Simulation summary

| crystal | space group | system | theory | remark | result |
|---|---|---|---|---|---|
| zinc-blende InAs | F-43m | Mg on In's site, charge -1 | r²SCAN | the host's gap nearly or wholly closes in this functional | Mg self-force constant (same in all directions) 6.0 eV/Å² |
| Si (elemental silicon) | - | Mg_i center, charge state +2 | GGA-PBEsol | - | Mg self-force constant (same in all directions) 8.4 eV/Å² |
| 3C-carborundum | - | Mg_i center, charge state +2 | r²SCAN | - | Mg self-force constant (same in all directions) 30.1 eV/Å² |
| beta-trisilicon tetranitride | - | Mg_Si center, charge state -2 | r²SCAN | - | on-site IFC of Mg (softest axis) 15.9 eV/Å²; intermediate principal value of the onsite force-constant tensor Φii of the magnesium atom 18.3 eV/Å²; on-site spring constant k_max of magnesium in the direction of greatest stiffness 21.5 eV/Å² |
| monoclinic hafnium(IV) oxide | - | Mg_Hf center, charge state -2 | GGA-PBEsol | - | on-site IFC of Mg (softest axis) 6.4 eV/Å²; intermediate principal value of the onsite force-constant tensor Φii of the magnesium atom 7.9 eV/Å²; on-site spring constant k_max of magnesium in the direction of greatest stiffness 9.1 eV/Å² |